Calculated properties

According to MACE-MPA-0 (machine-learned potential), IrCo2NiGa4 in R-3m has a formation energy of -0.33 eV/atom.

At the rVV10 level, Bi5SbS4Te5 in P3m1 shows a formation energy of -0.30 eV/atom.

At the rSCAN level, Li4AlGa3Se8 in I-4m2 (remark: doubtful: it includes the strain energy of another functional's geometry) shows a formation energy of -1.09 eV/atom.

According to DFT-HSE06, Ag5Cu2Au in Pmm2 (remark: doubtful: it includes the strain energy of another functional's geometry) has a formation energy of 0.01 eV/atom.

According to r²SCAN+D3(BJ), Bi3SbS2Se4 in Pm has a formation energy of -0.43 eV/atom.

According to DFT-r2SCAN, Fr3RbCuAg3 in Fmmm has a formation energy of 0.27 eV/atom.

At the r²SCAN+rVV10 level, NiAu2CuSn2 in Immm (remark: doubtful: it includes the strain energy of another functional's geometry) shows a formation energy of -0.11 eV/atom.

At the DFT-PBEsol level, Pd6CoAl2 in Fmmm shows a formation energy of -0.51 eV/atom.

According to DFT-r2SCAN, Rb2Cd2OSe2 in C2/m has a formation energy of -1.18 eV/atom.

According to MACE-MPA-0 (machine-learned potential), Sc5Sb3AsS in Imm2 has a formation energy of -1.16 eV/atom.

At the PET-OMAD-S+D3(BJ) (machine-learned potential) level, Sr4SeSI4 in C2/m shows a formation energy of -2.11 eV/atom.

At the MS0 level, zinc tantalate (ZnTa2O6) in P4_2/mnm (remark: doubtful: it includes the strain energy of another functional's geometry) shows a formation energy of -2.63 eV/atom.

According to DFT-PBEsol, Ca2Au2Mg3ZnGa2 in C2 has a formation energy of -0.47 eV/atom.

According to rev-vdW-DF2, a sheet of AlIn2Se3 in P1 (1 layer) has a formation energy of -0.53 eV/atom.

At the PET-OMAD-S (machine-learned potential) level, Ti4CuAl3 in R3m shows a formation energy of -0.13 eV/atom.

At the DFT-PBEsol level, MgLa4Cu in P4/mmm shows a formation energy of -0.03 eV/atom.